Computed values

We ran r²SCAN+rVV10 on a short-circuited Mo(110)/Hf0.5Zr0.5O2(100)/Mo(110) capacitor with a tetragonal (P42/nmc) film (8 cation planes thick, ordered alloy, clamped to the polar phase's lattice, pseudocubic indices, fourfold axis in the plane along the polar phase's long axis, bcc Mo strained to fit the film, abrupt single-domain model, at the narrower of its two interfaces) (remark: not checked against measurements) and found that its distance between the film's outermost cation plane and the first electrode plane is 2.68 Å, its out-of-plane buckling of the electrode's atomic layer adjacent to the film is 0.30 Å, its Bader charge per unit area of the electrode half nearer the interface is 1.86 e/nm², its average net Bader charge of the outermost O in the film is -1.26 e and its maximum height of the film's O atoms above its outermost cation plane is 1.17 Å.
When an isolated pair of neutral S and As atoms (lowest electronic state found, relative to the separate atoms) is calculated with scalar-relativistic CCSD(T) (remark: not checked against measurements), the interaction energy at a separation of 0.4 Å is 1914.5 eV, the interaction energy at a separation of 0.45 Å is 1411.3 eV, the interaction energy at a separation of 0.5 Å is 1057.4 eV, the interaction energy at a separation of 0.6 Å is 582.5 eV, the interaction energy at a separation of 0.7 Å is 335.7 eV and the interaction energy at a separation of 0.8 Å is 207.2 eV.
When Mo(PF3)4 on Si-terminated Mo5Si3(110) is calculated with rev-vdW-DF2 (remark: some starts fell apart, so it may be short-lived), the nearest surface Si distance from adsorbate Mo is 2.50 Å, the nearest-neighbour distance from adsorbate Mo to surface Mo is 3.25 Å, the maximum Mo-P bond length within the adsorbate is 2.36 Å and the maximum F-P bond length within the adsorbate is 1.60 Å.
We ran LAK on r²SCAN geometries on an O atom (bonded to 1 In, 2 Ga and 1 Zn at 1.87 to 2.46 Å) in amorphous In-Ga-Zn oxide (In:Ga:Zn = 1:3:2) (defect-free, quenched sample 7) (remark: such values missed their lab check; a learned potential made the glass) and found that its oxygen-17 quadrupolar coupling C_Q is -2.08 MHz.
When a Ga atom (bonded to 4 O; 1.72 Å from the defect) at an O vacancy (charge +2; the missing O was bonded to 3 Ga; nearest metals Ga at 1.7 Å, Ga at 2.1 Å, Ga at 2.2 Å, Ga at 2.4 Å and Ga at 3.2 Å) in amorphous In-Ga oxide (In:Ga = 1:5) is calculated with r2SCAN (remark: not checked against measurements; a learned potential made the glass; without the cell's charged background, about 0.2 eV higher per unit of positive charge; with the core hole its sign may differ), the initial-state Ga 1s binding energy relative to the average for gallium in the defect-free film is 0.16 eV and the Ga 1s binding energy shift in the initial-state approximation, relative to the same atom without the defect is 0.06 eV.
We ran r2SCAN on the C11b MoSi2(110)/C/C11b MoSi2(110) junction with 11.3 C atoms/nm² (stack given from the bottom upwards, close-packed rows aligned) (remark: an idealized interface; a lower structure may exist) and found that its net Bader charge of the C normalized to interface area is -13.2 e/nm².
When O-vacancy defect near the interface of an amorphous HfO2 film on amorphous SiO2 (0.3 Å into the amorphous HfO2 from interface 1, total charge 0, reaction: the O vacancy + H2 → 2 H on its cations) is calculated with r²SCAN + harmonic transition-state theory (remark: one path at one site in one model; the H2 is bound to the site; the reactants have a lower arrangement; only H's modes are counted; no tunnelling; not checked against measurements), the deuterium kinetic isotope effect (kH/kD) on the forward rate constant at 125 °C is 2.6 and the deuterium kinetic isotope effect (kH/kD) on the forward rate constant at 400 °C is 2.1.
We ran DD-PBE0 on HSE06 geometries on Al incorporated on the Si sublattice adjacent to a vacancy on the N sublattice in β-Si3N4 (S = 1/2 center of charge +1 and roughly Cs symmetry, on the N site coordinated by 3 Si at 1.73 Å on average) (remark: this charge is never the stable one) and found that its total aluminum spin population is 0.09 electrons, its total nitrogen spin population is 0.35 electrons and its total silicon spin population is 0.56 electrons.
We ran RPBE ΔSCF on r²SCAN+rVV10 geometries on a surface Mo atom (bonded to 10 Mo, and to C of the adsorbate; level with the adsorbate-free surface's top heavy atom; one of 4 alike) beside the adsorbed product of the step AlMe2* → AlMe* + Me* (earlier: AlMe3 monomer dissociates at its bond to Me) on bare Mo(110) slab (coverage = 0.89/nm2) (remark: its lab check passed, but had no case like this; the product may have lower forms) and found that its Mo 3d5/2 core-level binding energy relative to EF (calibrated against one experimental peak) is 227.74 eV and its Mo 3d5/2 chemical shift referenced to the substrate's own Mo 3d5/2 line is -0.15 eV.
When Re incorporated on the Si sublattice in quartz (SiO2) (P3221, No. 154) (total magnetic moment 4 μB for q = -1 and 3 μB for q = -2, metastable configuration at q = -2) is calculated with r2SCAN (remark: the spin is unsure; a lower electronic state was found; such values missed their lab check), the lattice relaxation energy in charge state -1, starting from the relaxed structure of charge state -2 is 2.77 eV and the lattice relaxation energy in charge state -2, starting from the relaxed structure of charge state -1 is 1.18 eV.
When SiCl2 on the Si-terminated (111) surface of CoSi2 precovered with 10.8 O/nm² (1.12 nm² surface supercell) is calculated with RPBE//rev-vdW-DF2 (remark: the same calculation in rev-vdW-DF2 missed its lab check on clean surfaces; the surface itself rearranges; the layer rearranges into a lower form than its reference; an adsorbed state may be short-lived; the layer has a lower arrangement that the search missed; may include a further rebuilding of the surface), the Ead (negative = bound) is -0.12 eV and the ΔΔE_ads vs. clean surface (positive = weaker binding) is 1.48 eV.
We ran r²SCAN + Landauer transport on the Σ67 (776)[1-10] symmetric tilt grain boundary in bcc Ta (remark: this method missed its lab check; may depend on the cell's size; may not be converged) and found that its specific resistance is 0.899 fΩ m², its 1 − T̄ (T̄ = mean electron transmission probability) is 60.7 % and its Landauer–Büttiker conductance per unit area is 0.6756 ×10¹⁵ S/m².
We ran transition-state theory on optB88-vdW//r²SCAN+rVV10 on the reaction [C4H10O3P]* + Mo(PhEt)2 → [C4H10O3P]Mo(PhEt)* + PhEt (Mo(PhEt)2 = bis(ethylbenzene)molybdenum) at a full inhibitor layer of butylphosphonic acid (bound by BuPO3H2 + OH* → PC4H10O3* + H2O; 5.4 per nm²) on amorphous Al2O3 film surface with an areal OH density of 7.2/nm² (supercell area 1.11 nm², p_gas = 10 Pa) (remark: not checked against measurements; from a constrained structure, not a true saddle; one patch of a glass that a learned potential made; the constraint may raise the top; the reference layer relaxed to a lower form; the slab has a lower form; with estimated vibrations) and found that its log10 of the fraction of impinging molecules that react at 250 °C is -34.5.
We ran rev-vdW-DF2 on Al(acac)Cl2 on the Al/Rh-terminated RhAl(110) surface (acac: acetylacetonate) and found that its maximum C-O bond length within the adsorbate is 1.48 Å and its maximum Al-Cl bond length within the adsorbate is 2.15 Å.
We ran PBE0-D3(BJ)//ωB97X-D3(BJ) on gaseous InFI2 (name: fluorodiiodoindium) (remark: not checked against measurements; probably a little low, as the bonds to iodine come out too short) and found that its EA_v is 1.28 eV and its vertical detachment energy of the anion is 3.17 eV.
We ran rev-vdW-DF2 on Al(CH3)F2 adsorbed on Al-terminated Al3Ti(110) and found that its nearest surface Ti distance from adsorbate Al is 2.84 Å, its nearest-neighbour distance from adsorbate Al to surface Al is 2.86 Å, its nearest surface Al distance from adsorbate F is 1.88 Å, its d(Al–C) in the adsorbate is 1.96 Å, its d(C–H) in the adsorbate is 1.10 Å and its d(Al–F) in the adsorbate is 1.87 Å.